DFT results

Task: estimate the r²SCAN result for FeMg₁₁GdSi₁₁O₃₆ (space group Pm, #6).
Answer: density 4.47 g/cm³ and cohesive energy 5.80 eV/atom

Q: What does LAK give for Ca2Zr3O8 (space group P-1)?
A: The density is 4.50 g/cm³.

Q: What does r²SCAN give for Cu4Zn2InO8 (space group I4/mmm)?
A: The density is 5.31 g/cm³, the energy above competing phases is 122 meV/atom, the cohesive energy is 3.95 eV/atom and the states at Fermi level is 0.17 per eV per atom.

Task: estimate the r²SCAN result for Ta₂Te (space group P4/nmm, #129).
Answer: density 12.21 g/cm³, cohesive energy 6.31 eV/atom and states at Fermi level 0.831 per eV per atom

Q: What does r²SCAN give for AlLi₅F₈ (space group P4₃32, #212)?
A: The density is 2.67 g/cm³, the energy above competing phases is 4 meV/atom and the cohesive energy is 4.71 eV/atom.

Q: What does r2SCAN+D4 give for Y2Te3 (space group R-3m)?
A: The density is 5.32 g/cm³.

In the lab, TiN4O12 (P21/c) shows a density of 2.16 g/cm³.
Q: What does r2SCAN+rVV10 give for TiN₄O₁₂ (space group P2₁/c, #14)?
A: The density is 2.37 g/cm³, the energy above competing phases is -38 meV/atom and the cohesive energy is 4.24 eV/atom.

Q: What does r²SCAN give for SnYSi (space group Cmcm, #63)?
A: The density is 5.60 g/cm³, the energy above competing phases is 41 meV/atom, the cohesive energy is 4.62 eV/atom and the states at Fermi level is 0.40 per eV per atom.

Task: estimate the r²SCAN result for AlNbP₄O₁₄ (space group P2₁, #4).
Answer: density 2.92 g/cm³, energy above competing phases 29 meV/atom and cohesive energy 5.75 eV/atom

Task: estimate the r²SCAN result for MoSi2-type Ni₂Ta.
Answer: density 12.80 g/cm³, cohesive energy 6.07 eV/atom and states at Fermi level 0.392 per eV per atom

Q: What does r²SCAN give for Al5Si18C20PN4 (space group Pm)?
A: The density is 3.23 g/cm³, the energy above competing phases is 48 meV/atom and the cohesive energy is 6.25 eV/atom.

Task: estimate the r²SCAN result for Mg₂₃Er₆H (space group Fm3̄m, #225) (non-spin-polarized).
Answer: density 3.71 g/cm³ and states at Fermi level 0.643 per eV per atom

Task: estimate the r²SCAN result for ThCN (space group C2/m) (no spin).
Answer: density 8.42 g/cm³ and cohesive energy 7.26 eV/atom

Task: estimate the r²SCAN result for Be₉C₃N₂ (space group Immm, #71).
Answer: density 2.42 g/cm³, energy above competing phases 56 meV/atom and cohesive energy 5.32 eV/atom

Q: What does r²SCAN give for TlBO3 (space group R-3c)?
A: The density is 7.58 g/cm³, the energy above competing phases is -33 meV/atom and the cohesive energy is 5.06 eV/atom.

Task: estimate the r2SCAN+rVV10 result for In₂MnCa₂As₂Te₂ (space group P6₃/mmc, #194).
Answer: density 5.23 g/cm³, energy above competing phases 85 meV/atom and cohesive energy 3.66 eV/atom

Task: estimate the r²SCAN result for CuSb (space group P6₃/mmc, #194).
Answer: density 7.98 g/cm³ and energy above competing phases 39 meV/atom

In experiments on EuO (Fm-3m), the density is 8.197 g/cm³.
Task: estimate the r²SCAN result for rock salt EuO.
Answer: density 8.72 g/cm³, cohesive energy 5.57 eV/atom and states at Fermi level 0.52 per eV per atom

When In (I4/mmm) is measured, the cohesive energy is 2.52 eV per atom (0 K). When In (face-centred tetragonal, I4/mmm) is measured, the density is 7.3 g/cm³ (293.2 K).
Task: estimate the r2SCAN+rVV10 result for In (space group Pmmm, #47).
Answer: density 7.07 g/cm³, energy above competing phases 29 meV/atom, cohesive energy 2.62 eV/atom and states at Fermi level 0.41 per eV per atom

Task: estimate the r²SCAN result for Co₁₁Sc₃B₄ (space group P6/mmm, #191).
Answer: density 6.86 g/cm³, energy above competing phases 51 meV/atom, cohesive energy 5.24 eV/atom and states at Fermi level 0.57 per eV per atom

Q: What does r²SCAN give for Ni6RuZn (space group P-6m2)?
A: The density is 9.56 g/cm³, the energy above competing phases is 64 meV/atom, the cohesive energy is 4.46 eV/atom and the states at Fermi level is 0.87 per eV per atom.

Task: estimate the r²SCAN result for ZnPb₂Si₂O₇ (space group P4₂/mnm, #136).
Answer: density 6.29 g/cm³, energy above competing phases 14 meV/atom and cohesive energy 5.27 eV/atom

Task: estimate the r2SCAN+rVV10 result for As6S5 (space group P1) (no spin).
Answer: density 3.58 g/cm³ and cohesive energy 3.19 eV/atom

Task: estimate the r2SCAN+rVV10 result for H₁₂O₂₁N₆ (space group C2, #5).
Answer: density 1.85 g/cm³, energy above competing phases 20 meV/atom and cohesive energy 3.62 eV/atom

Task: estimate the r²SCAN result for HfGa₂O₅ (space group Cmcm, #63).
Answer: density 6.89 g/cm³, energy above competing phases 90 meV/atom and cohesive energy 5.91 eV/atom

Q: What does r2SCAN+rVV10 give for CaBeSi2S6 (space group I4/mcm)?
A: The density is 2.35 g/cm³, the energy above competing phases is 25 meV/atom and the cohesive energy is 4.60 eV/atom.

Q: What does GGA-PBEsol give for Pr₄N₂F (space group R3̄m, #166)?
A: The density is 7.12 g/cm³, the energy above competing phases is 54 meV/atom and the states at Fermi level is 0.58 per eV per atom.

Task: estimate the r2SCAN+U+rVV10 result for Co(H₂PO₂)Cl·H₂O (space group Pbca, #61).
Answer: density 2.64 g/cm³ and energy above competing phases 15 meV/atom

Experiment gives Zr (P63/mmc) a density of 6570 kg/m³, or 6.57 g/cm³ (300 K) and a cohesive energy of 6.25 eV per atom (tabulated as surface binding energy, taken equal to cohesive energy).
Q: What does r²SCAN give for α-Zr?
A: The density is 6.45 g/cm³, the energy above competing phases is 12 meV/atom, the cohesive energy is 5.68 eV/atom and the states at Fermi level is 0.76 per eV per atom.

Task: estimate the r2SCAN+rVV10 result for RbCuTe (space group P4/nmm).
Answer: density 5.36 g/cm³, energy above competing phases 96 meV/atom and cohesive energy 3.08 eV/atom

Q: What does GGA-PBEsol give for BaSrCa5Bi2SiO6 (space group Cmcm)?
A: The density is 4.86 g/cm³ and the energy above competing phases is 28 meV/atom.

Task: estimate the r2SCAN+rVV10 result for Al₃In₃SiS₈ (space group P1̄, #2).
Answer: density 3.11 g/cm³, energy above competing phases 68 meV/atom and cohesive energy 4.13 eV/atom